DFT results

Within r2SCAN+rVV10, pseudomorphic Nb on Zr(0001) (1 monolayer) (remark: the slab's magnetism may be an artefact) is found to have a work function of 4.16 eV, a shortest distance from the first layer to substrate Zr of 2.77 Å, a magnitude of the top layer's Hirshfeld spin moment per atom of 1.34 μB and a top layer's d-band centre relative to the Fermi level of 0.84 eV. one W adatom on free-standing graphene with a H-saturated four-atom hole (one C and its three neighbours removed), one H per each of 6 edge atoms (where it lands, in a periodic sheet of 74 atoms) was studied in r2SCAN+rVV10, where its work function (on the atom's side) equals 4.18 eV. Within rev-vdW-DF2, an adlayer of (CH3)3CN on the Si-terminated (10-12) surface of NbSi2 (2.05 nm² cell) is found to have a work function (0.5 per nm²) of 4.67 eV, a mean Bader charge per adsorbate (0.5 per nm²) of -1.29 e, a work function (1.0 per nm²) of 4.27 eV, a mean Bader charge per adsorbate (1.0 per nm²) of -1.45 e, a work function (1.5 per nm²) of 4.08 eV and a mean Bader charge per adsorbate (1.5 per nm²) of -1.36 e. a rearranged form of bare C54-TiSi2(001), after adsorbing 23.0 H per nm² (1.57 nm² cell) was studied in RPBE//r2SCAN+rVV10 (remark: a rebuilt layer, which a real surface needn't reach), where its work function equals 4.00 eV and its change in work function from the unmodified surface equals -0.30 eV. Within rev-vdW-DF2, an adlayer of CN on Si-terminated Mo3Si(110) (1.35 nm² cell) (remark: the surface itself rearranges; at best metastable in rev-vdW-DF2) is found to have a work function (11.8 per nm²) of 8.14 eV, a mean Bader charge per adsorbate (11.8 per nm²) of -0.94 e, a work function (12.6 per nm²) of 8.01 eV, a mean Bader charge per adsorbate (12.6 per nm²) of -1.02 e, a work function (14.8 per nm²) of 8.73 eV and a mean Bader charge per adsorbate (14.8 per nm²) of -0.95 e. Within RPBE//r2SCAN+rVV10, bare Al(111) following fluorine adsorption, 1.2 × 10¹⁴ cm⁻² F added (0.83 nm² cell) (remark: r2SCAN+rVV10 missed its lab check on level shifts) is found to have a work function of 4.58 eV and a change in work function from the unmodified surface of 0.56 eV. An unsupported 1.88-nm-thick nanosheet with (110) faces, made of CoSi2 (space group #225) (10 atomic layers) was studied in RPBE on rescaled r2SCAN geometries (remark: this method missed its lab check on elements' work functions), where its work function equals 4.75 eV. Within r2SCAN+rVV10, bare Ir(111) following bromine adsorption, 11.8 × 10¹⁴ cm⁻² Br added (0.76 nm² cell) (remark: a rebuilt layer, which a real surface needn't reach; this method missed its lab check on level shifts) is found to have a work function of 6.39 eV and a change in work function from the unmodified surface of 0.74 eV. Within r2SCAN+rVV10, the initially bare NiSi(010) surface (Pnma, shortest axis b) at an adsorbed H coverage of 28.3 nm⁻² (1.13 nm² cell) (remark: a rebuilt layer, which a real surface needn't reach; the starting surface has a lower form) is found to have a work function of 4.57 eV and a change in work function from the unmodified surface of -0.22 eV. an adlayer of SiCl on Mo(321) (1.11 nm² cell) was studied in rev-vdW-DF2 (remark: at best metastable in rev-vdW-DF2), where its work function (5.4 per nm²) equals 5.16 eV, its mean Bader charge per adsorbate (5.4 per nm²) equals -0.42 e, its work function (10.8 per nm²) equals 5.33 eV and its mean Bader charge per adsorbate (10.8 per nm²) equals -0.16 e. An unsupported 1.05-nm-thick nanosheet with (110) faces, made of RuAl (space group #221) (5 atomic layers, with 7.9 Cl atoms/nm² adsorbed in an ordered layer on the top face) was studied in r²SCAN (remark: this method missed its lab check on elements' work functions; magnetic here, unlike the bulk, perhaps spuriously), where its work function (mean of the top and bottom faces) equals 4.73 eV. An unsupported 3.04-nm-thick nanosheet with (110) faces, made of NiAl (space group #221) (15 atomic layers, with 8.6 H atoms/nm² adsorbed in an ordered layer on the top face) was studied in PBEsol on rescaled r2SCAN geometries (remark: this method missed its lab check on elements' work functions), where its work function (mean of the top and bottom faces) equals 4.62 eV. Within rev-vdW-DF2, atomic silicon adsorbed as a layer on Cu(111) (0.9 nm² cell) (remark: lies above a mixture of thinner and denser layers in rev-vdW-DF2) is found to have a work function (4.4 per nm²) of 4.92 eV, a mean Bader charge per adsorbate (4.4 per nm²) of 0.08 e, a work function (6.7 per nm²) of 4.86 eV, a mean Bader charge per adsorbate (6.7 per nm²) of 0.09 e, a work function (8.9 per nm²) of 4.84 eV and a mean Bader charge per adsorbate (8.9 per nm²) of 0.09 e. epitaxial Fe strained to the in-plane lattice of Nb(110) (1 monolayer) was studied in r2SCAN+rVV10, where its work function equals 3.97 eV, its shortest distance from the first layer to substrate Nb equals 2.54 Å, its Bader charge per atom of the first layer equals -0.25 e, its magnitude of the top layer's Hirshfeld spin moment per atom equals 2.80 μB and its top layer's d-band centre relative to the Fermi level equals -1.10 eV. Within PBEsol on rescaled r2SCAN geometries, an unsupported 0.64-nm-thick nanosheet with (100) faces, made of TiN (space group #225) (3 atomic layers, with 5.6 N atoms/nm² adsorbed in an ordered layer on the top face) (remark: this method missed its lab check on elements' work functions) is found to have a work function (mean of the top and bottom faces) of 3.82 eV. an adlayer of atomic Cl on Si-terminated ZrSi2(021) (axes c < a < b) (0.92 nm² cell) was studied in rev-vdW-DF2, where its work function (5.5 per nm²) equals 4.90 eV, its mean Bader charge per adsorbate (5.5 per nm²) equals -0.70 e, its work function (6.6 per nm²) equals 5.03 eV and its mean Bader charge per adsorbate (6.6 per nm²) equals -0.69 e.